Simulation summary

reaction Ru(cymene)(chd)* + O* → Ru(cyclo[CH2CHCHCHCHCH])(cymene)* + OH* on Ru(0001) precovered with 5.0 O per nm², 1.59 nm² cell, chd: 1,3-cyclohexadiene, cymene: p-cymene
functional: optB88-vdW//rev-vdW-DF2
remark: the same calculation in rev-vdW-DF2 missed its lab check on clean surfaces' barriers; the clean surface's cell may differ in width
E_TS(covered) − E_TS(clean), both relative to the gas phase: 0.14 eV

the reaction NH3* → NH2* + H* on Rh(211) precovered with 1.7 acac per nm², 1.78 nm² cell, acac: acetylacetonate
functional: r²SCAN+rVV10//rev-vdW-DF2
remark: the same calculation in rev-vdW-DF2 missed its lab check on clean surfaces' barriers; the slab's lower magnetic state isn't used; the clean surface's cell may differ in width
E_TS(covered) − E_TS(clean), both relative to the gas phase: 0.09 eV

reaction Ir(C2H4)2(acac)* → Ir(CH3C(O)CC(CH3)O)(C2H4)2* + H* on Ir(211) precovered with 6.6 CH3 per nm², 1.82 nm² cell, acac: acetylacetonate
functional: r²SCAN+rVV10//rev-vdW-DF2
remark: the same calculation in rev-vdW-DF2 missed its lab check on clean surfaces' barriers; the barrier may be far too high, as the path may not begin at the reactant's lowest pose; DFT didn't follow the whole path; it binds differently on the clean surface
E_TS(covered) − E_TS(clean), both relative to the gas phase: 3.32 eV

CO2* → CO* + O* on Ni/Si-terminated NiSi(111) with 8.6 CO per nm² already adsorbed, 1.16 nm² surface supercell
functional: RPBE//rev-vdW-DF2
E_TS(covered) − E_TS(clean), both relative to the gas phase: 0.74 eV

H2O2* dissociation to OOH* + H* on Cl/Mo(110) with 8.9 Cl atoms/nm², 1.12 nm² surface supercell
functional: RPBE//rev-vdW-DF2
remark: only an estimate, as no saddle converged; a reactant or product has no intact minimum; the clean surface's value is doubtful
E_TS(covered) − E_TS(clean), both relative to the gas phase: 2.05 eV

H2* dissociation to 2 H* on Mo3Si(110) (Si-terminated, 8.9 Cl/nm² precoverage), 1.35 nm² surface supercell
functional: RPBE//rev-vdW-DF2
remark: the saddle has no imaginary mode on a rigid slab; the saddle is mainly another motion than the bond's breaking; it binds differently on the clean surface
E_TS(covered) − E_TS(clean), both relative to the gas phase: 0.66 eV